DFT results

Compound & Space group & System & Theory & Remark & Result \\
\hline
a shorted capacitor of polar (Pca21) HfO2 (001) between Nb-ended NbN(111) electrodes & - & 8 cation planes thick, rock-salt NbN strained to fit the film, abrupt single-domain model, polarization counted from cubic fluorite & PBEsol on r²SCAN+rVV10 geometries & not checked against measurements & normal component of the electric field within the film (negative if directed against the polarisation) 3.4 MV/cm \\
gas-phase dissociative ionization e⁻ + HfCpH3 → HfH3⁺ + Cp + 2 e⁻ & - & - & r²SCAN-D4//ωB97X-D3(BJ) & not checked against measurements & thermochemical reaction threshold ΔE(0 K) 12.23 eV \\
clean 2×1-reconstructed Si(001) surface & - & band of the wag of AsH2 bonded to Si (one mode per cell) at the reacting site after the step AsH3(g) → AsH2* + H* (at the two atoms of one dimer (bare Si and bare Si)), A$_{cell}$ = 2.4 nm² & r²SCAN+rVV10 & the product may have lower forms & harmonic vibrational frequency 599 cm⁻¹; vibrational wavenumber in the harmonic approximation with hydrogen exchanged for deuterium 447 cm⁻¹ \\
otherwise bare GaN(10$\bar{1}$0) & - & reaction NH2* → NH* + H* (decomposition of an adsorbed fragment; the group's H moves to a surface N atom that is three or more bonds from its site, and its N atom bonds to a surface Ga atom that is two bonds from its site) at two bonded surface atoms (Ga-NH2 and N-H), lateral cell area of 1.32 nm² & r²SCAN+rVV10 & - & Bader charge of the reacting Ga atom at the transition state 1.65 e; Bader charge of the reacting H atom at the transition state 0.46 e \\
solid Ga(BH4)(Me)2 & - & crystal of discrete molecules, P212121, 4 f.u. per primitive cell & PBE0-D4//rev-vdW-DF2 & the same calculation in rev-vdW-DF2 missed its lab check on differences between like compounds & electronic energy change on sublimation (no vibrational terms) 67.3 kJ mol⁻¹; molar enthalpy of sublimation at T = 298 K 61.0 kJ mol⁻¹; D4 dispersion correction to the static sublimation energy 57.1 kJ mol⁻¹ \\
amorphous InGaZnO4 (cooled at 3 K/ps) & - & O atom (bonded to 1 In, 1 Ga and 1 Zn; to 2 Ga and 1 Zn without the defect; 2.72 Å from the defect) at an O vacancy holding one H (charge +1; as H on metal; the missing O was bonded to 1 In, 1 Ga and 1 Zn; nearest metals In at 1.7 Å, Ga at 2.1 Å, Zn at 2.2 Å, Zn at 2.8 Å and Ga at 3.0 Å) & HSE06 on r²SCAN geometries & such values missed their lab check; a learned potential made the glass & ¹⁷O QCC (C_Q) 5.45 MHz \\
In$_2$O$_3$ with an amorphous structure & - & O atom (neighbours In at 2.08 Å (which has 5 O), In at 2.09 Å (6 O), In at 2.21 Å (5 O); 3.61 Å from the defect) at an O vacancy (charge 0; the missing O was bonded to 3 In; nearest metals In at 1.9 Å, In at 2.4 Å, In at 3.1 Å, In at 3.7 Å and In at 3.8 Å), spectral broadening 1 eV, measured ZnO peak used as the energy calibration standard & r²SCAN with half a core hole & such values missed their lab check; a learned potential made the glass; the structure isn't a minimum in HSE06; it may ionize in a larger cell; includes a lasting rearrangement of the glass & oxygen K-edge photoabsorption onset (defined by σ reaching 0.25 Mb) 531.05 eV; O K-edge absorption centroid position in the 528–548 eV window 538.24 eV; O K-edge XANES peak energy (peak 1 of 3) 533.0 eV; energy of the 2nd of 3 peaks in the O K-edge XANES 536.8 eV; O K-edge absorption peak energy (3rd of 3 peaks) 540.0 eV \\
Laves phase CsBi$_2$ & Fd$\bar{3}$m & r2SCAN-optimized geometry & r²SCAN + Boltzmann transport with a constant relaxation time & this method missed its lab check on Hall coefficients for a constant mean free path; without dispersion, so weakly bound layers or chains may lie too far apart & normal Hall coefficient at 295 K (low field, negative for n-type conduction) -0.709 ×10⁻¹⁰ m³/C \\
amorphous In-Ga-Zn-O (In:Ga:Zn = 2:1:1) & - & O atom (bonded to 2 In and 2 Zn; 3.34 Å from the defect) at interstitial H (charge -1; as a hydroxyl; nearest metals In at 2.5 Å, In at 2.7 Å, Zn at 2.8 Å, Zn at 2.8 Å and In at 2.9 Å) & LAK on r²SCAN geometries & such values missed their lab check; a learned potential made the glass; the structure isn't a minimum in HSE06; metals trap two of the electrons, and in HSE06 such forms are almost never as stable as charge +1; includes a lasting rearrangement of the glass & ¹⁷O QCC (C_Q) 2.87 MHz \\
β-trisilicon tetranitride & - & point defect Fe$_{\mathrm{Si}}$, charge -2, spin 2, about Cs symmetry, nucleus: Si with 4 N at 1.66 to 1.76 Å, 3.14 Å from the atom with the most spin, mean of 2 alike & DD-PBE0 on HSE06 geometries & - & spin density integrated over the atom's Voronoi cell 0.011 electrons \\
a-Ga-Zn-O (cation ratio Ga:Zn = 5:1) & - & Ga atom (bonded to 4 O; to 5 O without the defect; 2.32 Å from the defect) at an O vacancy holding two H (charge +2; as one H on metal and a hydroxyl; the missing O was bonded to 2 Ga and 2 Zn; nearest metals Ga at 1.8 Å, Zn at 2.2 Å, Ga at 2.3 Å, Zn at 2.5 Å and Ga at 3.2 Å) & r²SCAN & not checked against measurements; a learned potential made the glass; without the cell's charged background, about 0.2 eV higher per unit of positive charge; with the core hole its sign may differ & initial-state Ga 1s core-level shift (CLS) from the mean Ga binding energy in the defect-free film 0.63 eV; initial-state ΔBE(Ga 1s) vs. the same atom without the defect 0.66 eV \\
wurtzite ZnO with Li on 16.7% of the cation sites and In on 16.7% of the cation sites & - & stress-free, one quasi-random Zn32Li8In8O48 cell & r²SCAN & not checked against measurements & longitudinal wave velocity along the c axis at constant electric displacement 5.42 km s⁻¹ \\
gallium monoarsenide & - & point defect Si$_{\mathrm{As}}$, charge -1, atom: As with 4 Ga at 2.44 to 2.47 Å, 4.0 Å from the defect & r²SCAN & - & As Bader charge q (ground state) -0.67 e; shift in the QTAIM atomic charge of As from its value in the defect-free crystal 0.00 e \\
α-cristobalite SiO$_2$(101) with 4.9 preadsorbed F and 2.5 subsequently adsorbed HF per square nanometer & - & reaction HF(g) → HF(surface, split or whole), A = 1.63 nm² per surface cell & HSE06//r²SCAN+rVV10 & not checked against measurements; a rebuilt layer, which a real surface needn't reach & mean energy of reaction for building up this coverage from zero -0.33 eV; incremental reaction energy, averaged from 1.2 per nm² up to this coverage -0.34 eV \\
dissociation of adsorbed CH$_3$CH$_2$CH$_2$C into CH$_3$CH$_2$CHC* and H* on Si-terminated C54 TiSi$_2$(111) & - & - & r²SCAN+rVV10//rev-vdW-DF2 & not checked against measurements & reaction energy with each species adsorbed separately 0.11 eV \\
amorphous In-Ga-Zn oxide (In:Ga:Zn = 1:3:2) & - & In atom (neighbours O at 2.04, 2.11, 2.11, 2.18 and 2.20 Å; nearest metal Zn at 2.97 Å; 4.32 Å from the defect) at an O vacancy (charge +1; the missing O was bonded to 1 In, 1 Ga and 2 Zn; nearest metals Ga at 1.6 Å, Zn at 1.9 Å, Zn at 2.3 Å, In at 2.7 Å and Ga at 3.5 Å) & HSE06 on r²SCAN geometries & not checked against measurements; a learned potential made the glass; this method's Ga and In couplings were 30 to 70% too small in two measured radicals; the isotropic part lacks core polarization; this form is never the stable one in HSE06 & isotropic hyperfine parameter a for In-115 55.7 MHz; principal hyperfine parameter A$_{ii}$ of ¹¹⁵In (smallest in magnitude) 52.4 MHz; intermediate-magnitude principal value of the ¹¹⁵In hyperfine tensor 53.2 MHz; largest-magnitude principal value of the ¹¹⁵In hyperfine tensor 61.6 MHz \\